Simulation summary

| Formula | Space group | System | Method | Remark | Result |
|---|---|---|---|---|---|
| Ca2RuSi2 | C2/m, #12 | - | DFT (PBEsol) | - | DOS within ~0.2 eV of EF 0.517 states/eV per atom; G_VRH 44.59 GPa; Hill-averaged Young's modulus 110.0 GPa; ν_VRH 0.234; polycrystalline P-wave velocity 5.722 km/s; speed of sound (shear waves, polycrystal) 3.374 km/s |
| TiAuAl | F-43m, #216 | zirconium dopant on a titanium site, 1 in 8 | DFT (r2SCAN) | - | calculated largest Eg near the Fermi energy 0.853 eV; calculated HOMO-LUMO energy gap ΔEHL 0.853 eV |
| LiTiRhPb | F-43m, #216 | - | LAK | - | median optical excitation energy 2.521 eV |
| MoS2Cl3 | P21/c | neutral Mo-on-Cl antisite (site 3 of 3), 24-atom cell | HSE06+D3(BJ) | doubtful: the run may have ended in a false, metastable or unconverged electronic or spin state | calculated largest Eg near the Fermi energy 0.341 eV; calculated HOMO-LUMO energy gap ΔEHL 0.000 eV; total spin moment ms of the cell 0.000 μ_B; largest local magnetic moment (spin contribution) 1.430 μ_B |
| Ga2S2Te | I41md, #109 | cobalt dopant on a gallium site, 1 in 16 | PET-OMat-S (machine-learned potential) | - | ΔE_sub 1.83 eV |
| Li4Mg4Bi3As | P-43m, #215 | - | DD-r2SCANH | - | calculated band gap 1.38 eV |
| Sr4TeS3 | Pm-3m, #221 | - | DFT (PBEsol) | - | polycrystalline P-wave velocity 4.613 km/s; speed of sound (shear waves, polycrystal) 2.713 km/s; elastic-constant Debye temperature TD 290.4 K |
| Y8Ag2Ga | - | (100) film, about 8 Å thick (on the ordered crystal's own axes), with Cd for the outermost Ag | DFT-LDA | - | WF 3.65 eV |
| B2 PdCu | Pm-3m, #221 | arsenic dopant on a palladium site, 1 in 16 | DFT (PBEsol) | doubtful | DOS within ~0.4 eV of EF 0.715 states/eV per atom |
| Li2FeAlO4 | Pmn21 | - | PBEsol+U | - | largest local magnetic moment (spin contribution) 4.057 μ_B |
| ScAgGa | P-62m, #189 | - | DFT (PBEsol) | - | ΔEf -0.46 eV atom⁻¹ |
| Pd8Sn | I4/mmm, #139 | - | DFT (PBEsol) | - | ΔEf -0.26 eV atom⁻¹ |
| Cs3IrO4 | I4/mmm, #139 | nitrogen dopant on an oxygen site, 1 in 16 | hybrid DFT (HSE06) | - | calculated largest Eg near the Fermi energy 1.720 eV; calculated HOMO-LUMO energy gap ΔEHL 1.720 eV; total spin moment ms of the cell 5 μ_B; largest local magnetic moment (spin contribution) 0.806 μ_B |
| HfTa4Nb2C7 | C2/m, #12 | neutral vacancy on the carbon sublattice (next to 2 Hf, 1 Nb and 3 Ta), 28-atom cell | MS0 | - | DOS within ~0.4 eV of EF 0.320 states/eV per atom |
| Ni2Se3(0001) | R-3c, #167 | 10.4 Å film | hybrid DFT (HSE06) | doubtful: it includes the strain energy of another functional's geometry | γ_surf 0.04 J/m^2 |
| Nb3WMo2 | Cm | (010) surface, 8.0 Å film | hybrid DFT (HSE06) | - | WF 3.72 eV |